formula; space group; theory; energy of mixing from GaSb and GaP in the F-43m structure [meV/atom]
Ga2SbP; P-4m2; r2SCAN+D4; 79.44